{"compound": "Bi2Ge3O9", "space_group": "P63/m", "system": "Ga_Ge, 1 in 6", "method": "r2SCAN meta-GGA", "substitution energy [eV]": 1.67}
{"compound": "Al2SiO5", "space_group": "Cmcm", "method": "HSE06 hybrid DFT", "hole mass (harmonic mean over directions) [m_e]": 1.953}
{"compound": "Ti3In (111)", "space_group": "Pm-3m", "system": "9.5 Å film", "method": "HSE06 hybrid DFT", "work function [eV]": 4.34}
{"compound": "wurtz-kesterite Li2ZnSnSe4", "system": "Pb_Li (site 1 of 2), 1 in 8", "method": "r2SCAN meta-GGA", "substitution energy [eV]": 2.69}
{"compound": "CaAuAl2", "space_group": "Cmcm", "system": "Zn substituting for Al, 1 in 16", "method": "DFT (PBEsol)", "density of states within about 0.4 eV of the Fermi level [states/eV per atom]": 0.348}
{"compound": "Sc2SiS", "system": "(11-20)-oriented film, about 7 Å thick ({110} on the underlying cubic axes), with In for the outermost Sc", "method": "r2SCAN meta-GGA", "remark": "doubtful", "work function [eV]": 4.16}
{"compound": "InAl3As3Sb", "space_group": "R3m", "system": "(11-20) surface, 8.4 Å film", "method": "r2SCAN meta-GGA", "ionization potential [eV]": 5.31}
{"compound": "Ti7Sn4", "space_group": "R-3m", "method": "DFT (PBEsol)", "energy of formation [eV per atom]": -0.39}
{"compound": "lithium aluminum diselenide (LiAlSe2)", "space_group": "I-42d", "system": "V_Al^0, 32-atom cell, from the pure elements", "method": "PBEsol+D3(BJ)", "remark": "doubtful: it includes the strain energy of another functional's geometry", "defect formation energy [eV]": 5.25}
{"compound": "TaTe3", "space_group": "P21/m", "system": "freestanding sheet, 2 layers", "method": "r2SCAN+D3(BJ)", "work function [eV]": 4.51}
{"compound": "LaPdBi2", "space_group": "P4/nmm", "method": "DFT (PBEsol)", "remark": "without LO-TO splitting", "top optical phonon [cm⁻¹]": 138}
{"compound": "TiAu3Zn2 (110)", "space_group": "P4/mmm", "system": "10.8 Å film", "method": "r2SCAN meta-GGA", "remark": "doubtful", "spin polarisation near the Fermi level [%]": 20.70}
{"compound": "Hf2Ge (101)", "space_group": "I4/mcm", "system": "6.1 Å film", "method": "r2SCAN meta-GGA", "surface energy [J/m²]": 2.16}
{"compound": "Sr2IrInO6", "space_group": "C2/m", "system": "neutral Sr vacancy, 30-atom cell", "method": "vdW-DF2", "density of states within about 0.4 eV of the Fermi level [states/eV per atom]": 0.509, "spin polarisation near the Fermi level [%]": -17.46, "net spin moment of the cell [μB]": 4.975, "largest spin moment on one atom [μB]": 1.145}
{"compound": "ordered MgSe0.2Te0.8", "space_group": "I-4m2", "method": "HSE06 hybrid DFT", "lattice constant a [Å]": 4.500, "lattice constant c [Å]": 31.64, "density [g/cm³]": 3.684, "mean distance to the nearest neighbour [Å]": 2.736, "mean distance from Se to its 4 nearest neighbours [Å]": 2.623}
{"compound": "argutite (germanium(IV) oxide)", "expt.": "band gap 4.68 eV (rutile)", "method": "HSE06 hybrid DFT", "computed widest gap near the Fermi level [eV]": 3.770, "computed gap between filled and empty levels [eV]": 3.770}